First-principles data

Ba2CaWS6 (I4/m), point defect La(Ba), 1 out of 6 / GGA-PBE / theoretical widest gap near the Fermi level: 0.431 eV / theoretical gap between filled and empty levels: 0.000 eV